First-principles data

Formula	Space group	Functional	Calculated largest energy gap near the Fermi level [eV]	Calculated HOMO-LUMO gap [eV]	measured
AgSbO₃	C2/m, No. 12	r2SCAN+D4	0.619	0.619	AgSbO3 (phase not stated): band gap 2.58 eV